Calculated properties

We ran DFT (r2SCAN) on a Ga atom (bonded to 4 O; 2.39 Å from the defect) at interstitial H (charge -1; as a hydroxyl; nearest metals Ga at 2.4 Å, Zn at 2.6 Å, In at 2.8 Å, Ga at 3.1 Å and Zn at 3.3 Å) in amorphous-phase InGaZnO4 (remark: such values missed their lab check; a learned potential made the glass; metals trap two of the electrons, and in HSE06 such forms are almost never as stable as charge +1; includes a lasting rearrangement of the glass) and found that its C_Q(⁷¹Ga) is -24.6 MHz and its electric field gradient asymmetry parameter is 0.86.
We ran HSE06 on r²SCAN geometries on a Ga atom (neighbours O at 1.84, 1.90, 1.91 and 2.00 Å; nearest metal Ga at 2.88 Å; 2.26 Å from the defect) at an O vacancy (charge +2; the missing O was bonded to 3 Ga; nearest metals Ga at 2.3 Å, Ga at 2.4 Å, Ga at 2.7 Å, Ga at 3.0 Å and Ga at 3.3 Å) in amorphous Ga2O3 (remark: such values missed their lab check; a learned potential made the glass) and found that its C_Q(⁷¹Ga) is 53.3 MHz and its electric field gradient asymmetry parameter is 0.38.
When a Ga atom (bonded to 4 O; 3.60 Å from the defect) at an O vacancy holding one H (charge -1; as H on metal; the missing O was bonded to 3 In and 1 Ga; nearest metals In at 2.0 Å, Ga at 2.1 Å, In at 2.2 Å, In at 2.4 Å and Ga at 3.2 Å) in amorphous indium gallium oxide with an atomic In:Ga ratio of 1:1 is calculated with HSE06 on r²SCAN geometries (remark: such values missed their lab check; a learned potential made the glass; it may ionize in a larger cell; metals trap two of the electrons, and in HSE06 such forms are almost never as stable as charge +1), the C_Q(⁷¹Ga) is 19.0 MHz.
We ran DFT (r2SCAN) on a Ga atom (neighbours O at 1.78, 1.80 and 1.85 Å; H at 1.78 Å; nearest metal Zn at 3.04 Å; 1.78 Å from the defect) at an O vacancy holding one H (charge -1; as H on metal; the missing O was bonded to 1 Ga and 3 Zn; nearest metals Ga at 1.8 Å, Zn at 1.9 Å, Zn at 2.2 Å, Zn at 2.6 Å and Zn at 3.3 Å) in amorphous In-Ga-Zn oxide (In:Ga:Zn = 1:3:6) (remark: such values missed their lab check; a learned potential made the glass; metals trap two of the electrons, and in HSE06 such forms are almost never as stable as charge +1) and found that its C_Q(⁷¹Ga) is 27.5 MHz and its electric field gradient asymmetry parameter is 0.84.
We ran LAK on r²SCAN geometries on a Ga atom (bonded to 5 O; 3.74 Å from the defect) at an O vacancy holding one H (charge -1; as H on metal; the missing O was bonded to 3 In and 1 Zn; nearest metals In at 2.2 Å, In at 2.2 Å, Zn at 2.3 Å, In at 2.3 Å and Ga at 3.2 Å) in amorphous In-Ga-Zn oxide (In:Ga:Zn = 4:2:3) (remark: such values missed their lab check; a learned potential made the glass; it may ionize in a larger cell; metals trap two of the electrons, and in HSE06 such forms are almost never as stable as charge +1) and found that its C_Q(⁷¹Ga) is -8.0 MHz.
We ran r²SCAN with semicore states on a Ga atom (bonded to 5 O at 1.87 to 2.18 Å) in amorphous gallium zinc oxide with an atomic Ga:Zn ratio of 2:1 (defect-free, melt-quenched sample 2) (remark: such values missed their lab check; a learned potential made the glass; the sign means little, as η is near 1) and found that its C_Q(⁷¹Ga) is 14.7 MHz.
We ran HSE06 on r²SCAN geometries on a Ga atom (bonded to 4 O; 2.91 Å from the defect) at interstitial H (charge +1; as a hydroxyl; nearest metals In at 2.5 Å, Zn at 2.5 Å, Zn at 2.5 Å, Ga at 2.9 Å and In at 3.2 Å) in amorphous In-Ga-Zn oxide (In:Ga:Zn = 1:1:2) (remark: such values missed their lab check; a learned potential made the glass) and found that its C_Q(⁷¹Ga) is -13.6 MHz.